First-principles data

Compound & Space group & Case & Method & Remark & Result \\
\hline
LaMnRuC2 & I-4m2 & neutral Mn vacancy, 25-atom cell & r2SCAN & - & mean outward shift of the defect site's first shell of neighbours 0.320 Å; largest shift of a host atom 0.328 Å \\
platinum monoboride (PtB) & - & (100) thin film, around 8 angstroms thick, outermost platinum swapped out for nickel & HSE06 & doubtful & density of states within about 0.2 eV of the Fermi level 0.228 states/eV per atom \\
Bi$_2$Pd$_4$Ba & P4$_2$/mnm, tetragonal & bismuth-site tin (Sn$_{Bi}$), 1 out of 8 & r2SCAN & - & density of states within about 0.4 eV of the Fermi level 0.533 states/eV per atom \\
Ag$_3$Pd$_5$ & Fmmm, orthorhombic & (110) facet, 11.4 Å thin film & HSE06 & - & theoretical band gap 0.00 eV \\